DFT results

Bi2 I1 O4 Sc1 in P4/mmm, #123; PBEsol; atomic volume: 17 Å³ per atom
Al3 Co8 In3 Mn2 in Pm, #6; r2SCAN; atomic volume: 13 Å³ per atom
Ge1 Ti1 V1 in I4/mmm, #139; r²SCAN+D3(BJ); atomic volume: 15 Å³ per atom
Ni1 Ta1 V4 in Cmmm, #65; PBEsol; atomic volume: 13 Å³ per atom
Fe1 Mo1 Ta2 in Fm-3m, #225; PET-OMat-S (machine-learned potential); atomic volume: 16 Å³ per atom
chalcopyrite CuBS2; LDA; atomic volume: 13 Å³ per atom
NaFeGe2O6 pyroxene; PBEsol (remark: not the ground state); atomic volume: 12 Å³ per atom
ordered Ca0.5Sr0.5Cd in R3m, #160; PBEsol; atomic volume: 33 Å³ per atom
Ag2 S6 Sc2 Sn1 in C2/m, #12; r2SCAN; atomic volume: 21 Å³ per atom
Ca2 I6 Mn1 in P-31m, #162; r²SCAN+rVV10; atomic volume: 38 Å³ per atom
In1 Ir1 O4 in P2/c, #13; SevenNet-l3i5 (machine-learned potential); atomic volume: 12 Å³ per atom
As1 Cu1 O1 Pd1 in P4/nmm, #129; PBEsol; atomic volume: 16 Å³ per atom